compound  theory  result
cubic Ar(111) grown on rhombohedral MoS2(0001)  r2SCAN+rVV10  work of separation 0.15 J/m²; shortest distance across 3.68 Å; interface dipole -0.09 eV
monoclinic In6S7(001) grown on orthorhombic MgB4(100)  r2SCAN+rVV10  work of separation 0.55 J/m²; shortest distance across 1.97 Å